Relaxed structures from a DFT study of a free-standing (101) film of 6 cation layers cut from rutile (P42/mnm) GeO2; bare

They can include metastable forms, forms that only their symmetry keeps from distorting, and reference structures, such as a clean host or a free molecule. Many lattices were held, and may come from another functional. Learned potentials proposed many of the starting structures, and made any amorphous part.

A film (12 Ge and 24 O atoms), relaxed in r2SCAN+rVV10:
36
Lattice="4.4042 0 0 0 5.2593 0 0 0 28.1" pbc="T T F"
O 2.794 1.567 6.99
O 2.925 4.199 7.065
Ge 2.267 0.243 8.031
Ge 2.323 2.893 8.061
O 1.04 4.202 8.703
O 1.271 1.584 8.916
O 3.219 0.215 9.647
O 3.338 2.838 9.633
Ge 0.024 4.175 10.331
Ge 2.195 1.522 10.538
O 0.923 0.348 11.216
O 1.239 3.002 11.208
O 3.491 4.297 12.044
O 3.106 1.671 12.112
Ge 2.191 3.153 12.83
Ge 4.4 0.464 12.855
O 0.89 1.959 13.596
O 1.306 4.585 13.62
O 3.514 0.576 14.505
O 3.098 3.209 14.481
Ge 0.004 2.071 15.245
Ge 2.213 4.641 15.27
O 1.299 0.864 15.988
O 0.913 3.497 16.056
O 3.481 2.187 16.884
O 3.166 4.792 16.892
Ge 2.209 1.013 17.562
Ge 4.38 3.619 17.769
O 1.185 2.32 18.453
O 1.066 4.956 18.468
O 3.134 0.95 19.184
O 3.365 3.591 19.398
Ge 2.082 4.9 20.039
Ge 2.137 2.291 20.069
O 1.48 3.595 21.035
O 1.609 0.966 21.11

A film (12 Ge and 24 O atoms), relaxed in r2SCAN+rVV10:
36
Lattice="4.4042 0 0 0 5.2593 0 0 0 27.9" pbc="T T F"
O 2.951 1.557 6.976
O 3.076 4.19 7.049
Ge 2.418 0.234 8.017
Ge 2.474 2.884 8.044
O 1.189 4.193 8.685
O 1.421 1.577 8.898
O 3.366 0.204 9.634
O 3.49 2.828 9.617
Ge 0.175 4.163 10.314
Ge 2.342 1.516 10.522
O 1.067 0.343 11.192
O 1.393 2.997 11.194
O 3.645 4.281 12.032
O 3.248 1.657 12.101
Ge 0.144 0.455 12.83
Ge 2.343 3.143 12.826
O 1.027 1.957 13.571
O 1.465 4.595 13.588
O 3.682 0.553 14.496
O 3.22 3.194 14.49
Ge 0.162 2.044 15.228
Ge 2.341 4.673 15.248
O 1.491 0.904 15.989
O 1.008 3.533 15.987
O 3.672 2.122 16.898
O 3.232 4.751 16.907
Ge 2.396 0.985 17.656
Ge 0.105 3.61 17.656
O 1.436 2.455 18.344
O 1.065 5.084 18.343
O 3.149 1.071 19.389
O 3.756 3.699 19.39
Ge 2.016 2.343 20.063
Ge 0.486 4.972 20.061
O 0.901 1.19 20.923
O 1.6 3.82 20.924
